Computed values

orthorhombic GeS (space group Pnma), selenium-for-sulfur substitution, substituted fraction x = 1/16 by r2SCAN+rVV10 → calculated width of the largest electronic gap close to E_F 1.260 eV, calculated E_gap (HOMO-LUMO) 1.260 eV [lab value: undoped GeS (Pnma): band gap = 1.8 eV (300 K)]